DFT results

With r²SCAN+rVV10 with HSE06 band edges, we obtain for Ba replacing Cs (Ba$_\text{Cs}$) in rhombohedral CsS$_{2}$Tm in R-3m (remark: 4f levels left out) a transition level above valence band (+1/0) of 2.95 eV and a transition level below conduction band (+1/0) of 0.05 eV.